Pd₂PtGe₄ [No. 166] / DFT (PBEsol) / formation energy from the elements: -0.4 eV/atom
CrMoTa₂N₄ [No. 187] / r²SCAN+rVV10 / formation energy from the elements: -0.8 eV/atom
LiBa2Sr2B3N6 [Fmmm] / DFT (r2SCAN) / formation energy from the elements: -1.3 eV/atom
GaIn₂AlP₃Sb [No. 6] / DFT (r2SCAN) / formation energy from the elements: -0.4 eV/atom
Mg5Pd [P4/mmm] / hybrid DFT (HSE06) (remark: doubtful: it includes the strain energy of another functional's geometry) / formation energy from the elements: -0.3 eV/atom
GdSeO3Cl [Pnma] / rMS-RPBEl (remark: doubtful: it includes the strain energy of another functional's geometry) / formation energy from the elements: -1.9 eV/atom
rhombohedral barium bismuthate [No. 148] / MACE-MPA-0 (machine-learned potential) / formation energy from the elements: -2.0 eV/atom
SrLaSi3 [Cmcm] / DFT (r2SCAN) / formation energy from the elements: -0.6 eV/atom
NbZrHf₆N₈ [No. 5] / OFR2 (remark: doubtful: it includes the strain energy of another functional's geometry) / formation energy from the elements: -1.9 eV/atom
InAlGa₂Cu₄Pd₄Zr₄ [No. 121] / SevenNet-l3i5 (machine-learned potential) / formation energy from the elements: -0.5 eV/atom
zirconium molybdate (ZrMo₂O₈) [No. 12] / rSCAN (remark: doubtful: it includes the strain energy of another functional's geometry) / formation energy from the elements: -2.6 eV/atom
W₁₁NbTa₄ [No. 115] / r²SCAN+SOC / formation energy from the elements: -0.1 eV/atom